formula	space group	system	functional	remark	result
1T-TiSe2	#164	neutral interstitial O, supercell size: 27 atoms	LDA	-	density of states within about 0.4 eV of the Fermi energy 0.281 states/eV per atom
NbWS3Se	P3m1	neutral W vacancy, 24-atom cell	GFN1-xTB (tight binding)	-	density of states within about 0.4 eV of the Fermi energy 0.799 states/eV per atom
Ta4ZnSiC2	#187	neutral interstitial N, supercell size: 32 atoms	PBEsol	-	density of states within about 0.4 eV of the Fermi energy 0.382 states/eV per atom
BaPtGe	#198	-	PBE	-	density of states within about 0.4 eV of the Fermi energy 0.289 states/eV per atom
PbSi3C3Sn	-	sheet	r2SCAN	doubtful	density of states within about 0.4 eV of the Fermi energy 0.200 states/eV per atom
ZrTiPt2Si4	#6	Au at the Pt position (site 1 of 2), dopant: Au, 12.5%	PBE	-	density of states within about 0.4 eV of the Fermi energy 0.443 states/eV per atom
Al2B2P3N	#6	-	SCAN	-	density of states within about 0.4 eV of the Fermi energy 0.061 states/eV per atom
ordered Sn0.5Ge0.5	#216	-	SCAN	doubtful	density of states within about 0.4 eV of the Fermi energy 0.060 states/eV per atom
WP	#187	neutral native W interstitial, supercell size: 36 atoms	optB88-vdW	-	density of states within about 0.4 eV of the Fermi energy 0.434 states/eV per atom
RuCoNi2Ge4	#6	neutral missing Co atom (site 2 of 2), supercell size: 32 atoms	PBEsol	-	density of states within about 0.4 eV of the Fermi energy 0.418 states/eV per atom; M_tot per cell 0.005 Bohr magnetons; largest atomic spin magnetic moment 0.003 Bohr magnetons
NbMoSe4	P-6m2	Cl substituting for Se (next to 3 Nb), 1 in 16	PBEsol	-	density of states within about 0.4 eV of the Fermi energy 0.293 states/eV per atom
ordered Hf0.4Zr0.6N	#12	neutral missing N atom (site 3 of 3), supercell size: 30 atoms	PBE	-	density of states within about 0.4 eV of the Fermi energy 0.332 states/eV per atom